Computed values

formula  system  method  remark  work function [eV]
Re2MoS6  atomically thin sheet  LDA  -  4.3
GeSeTe  atomically thin sheet, isotropic in-plane strain of -1%  MS2  doubtful  5.0
CrSe2  sheet  r²SCAN  not the ground state  6.1
VOCl  atomically thin sheet, isotropic in-plane strain of +1.2%  LDA  -  5.3
ReSeTe  sheet  LDA  -  4.5
Nb2S3Te  sheet, +1.6% uniaxial strain along a shortest lattice vector, other dimensions held  PBEsol  doubtful  5.8
TiCl3  atomically thin sheet  PBEsol  -  5.1
NiO  sheet  PBEsol  -  5.0